Simulation summary

When a sheet of FeCl2 (two layers, parallel, Cl over a deeper Cl) is calculated with rev-vdW-DF2, the N(E) within ~0.2 eV of EF is 0.805 states/eV per atom, the spin polarization P close to the Fermi level is -100 %, the largest atomic spin magnetic moment is 3.498 μ_B and the interlayer binding energy of the bilayer is 0.232 J/m2. We ran GGA-PBEsol on orthorhombic Ca₂PdIrIn (space group Pmmm) ((1,1) superlattice) and found that its formation energy per atom is -0.57 eV per atom. When tetragonal AlGaTe₂ (space group P4/nmm) ((2,2) superlattice) is calculated with r²SCAN, the formation energy per atom is -0.24 eV per atom. When K2BrCl (space group P4/mmm) (1 + 1 superlattice) is calculated with GGA-PBEsol, the ε∞ (isotropic average) is 2.496, the static refractive index n(0) averaged over directions is 1.580 and the birefringence Δn (ne − no) is -0.003. When monoclinic NbVReMoB₄ (space group Cm) ((1,1) superlattice) is calculated with PET-OMAD-S (machine-learned potential), the ΘD (elastic) is 646.2 K. We ran rMS-RPBEl on YSc2Pd3 (space group P4/mmm) and found that its N(E) within ~0.4 eV of EF is 0.635 states/eV per atom. When orthorhombic Co₃Ru₃Al₅Ge (space group Cmmm) ((2,2) superlattice) is calculated with MACE-MPA-0 (machine-learned potential), the formation energy per atom is -0.58 eV per atom. We ran vdW-DF3-opt1 on tetragonal SrCaGe₂N₂ (space group P4mm) ((1,1) superlattice) and found that its formation energy per atom is -0.79 eV per atom. We ran HSE12s on tetragonal IrRh₂Al₃ (space group P4/mmm) and found that its calculated band gap Eg is 0.00 eV. When CuHg2BSe4 (space group I-4) is calculated with GGA-PBEsol, the V/N is 22.0 Å³ per atom. We ran AFQMC on potassium chloride (KCl) and found that its E_coh per atom is 3.387 eV per atom. In the lab, it shows a cohesive energy of 647.67 kJ/mol (enthalpy of atomisation at 298.15 K). When cubic HfPtCo₄ (space group F4̄3m) is calculated with GGA-PBEsol, the calculated band gap Eg is 0.00 eV. When orthorhombic CdHgSn₂Se₂ (space group Pccm) ((1,1) superlattice) is calculated with PBEsol+D3(BJ) (remark: doubtful), the 589 nm refractive index is 4.223. We ran optB86b-vdW on LaNiGe2 (space group Cmcm) (remark: doubtful: it includes the strain energy of another functional's geometry) and found that its formation energy per atom is -0.82 eV per atom. We ran GGA-PBEsol on orthorhombic MoCr₅ (space group Cmmm) and found that its V/N is 11.9 Å³ per atom. We ran SOGGA on cubic VIr₃ (space group Pm3̄m) and found that its formation energy per atom is -0.49 eV per atom.